DFT results

HfAl5 (No. 65), +1% axial strain in the [001] direction by PBEsol → DOS near E_F (about ±0.2 eV) 0.539 states/eV per atom, energy difference ΔE with respect to the unstrained lattice 0.444 meV/atom, axial stress under uniaxial loading (tensile positive) 0.738 GPa
SnFe3Ge2 (No. 191), uniaxial ε_[11-20] = -1.5%, ε_⊥ = 0 by BEEF-vdW → DOS near E_F (about ±0.2 eV) 0.921 states/eV per atom, near-E_F spin polarization -20.85 %, maximum spin magnetic moment on a single atom 1.715 μ_B